r2SCAN meta-GGA run on La2Cu2Sn [Cmmm] finished: lanthanum 5d occupation number per atom = 2.3, occupied La 5d band center relative to the Fermi level = -2.12 eV, lanthanum 4f occupation number per atom = 0.2, occupied La 4f band center relative to the Fermi level = -1.55 eV, copper 3d occupation number per atom = 9.7, occupied Cu 3d band center relative to the Fermi level = -3.22 eV
r2SCAN+rVV10 run on Na3VO2(HIO6)·5H2O [P-1] finished: vanadium 3d occupation number per atom = 2.9, barycentre of the filled part of the V 3d band referenced to the valence band edge Ev = -2.70 eV, hydrogen 1s occupation number per atom = 0.4, barycentre of the filled part of the H 1s band referenced to the valence band edge Ev = -6.26 eV, iodine 5p occupation number per atom = 1.5, barycentre of the filled part of the I 5p band referenced to the valence band edge Ev = -5.84 eV
r2SCAN+rVV10 run on ThAuNaTe3 [Cmcm] finished: gold 5d occupation number per atom = 9.7, barycentre of the filled part of the Au 5d band referenced to the valence band edge Ev = -4.20 eV, thorium 6d occupation number per atom = 2.5, thorium 5f occupation number per atom = 0.6, barycentre of the filled part of the Th 5f band referenced to the valence band edge Ev = -1.39 eV, tellurium 5s occupation number per atom = 1.8
r2SCAN meta-GGA run on Ba3Ag3In8 [Immm] finished: barium 5p occupation number per atom = 5.9, occupied Ba 5p band center relative to the Fermi level = -13.85 eV, silver 4d occupation number per atom = 9.8, occupied Ag 4d band center relative to the Fermi level = -4.92 eV, indium 5s occupation number per atom = 1.3, occupied In 5s band center relative to the Fermi level = -5.51 eV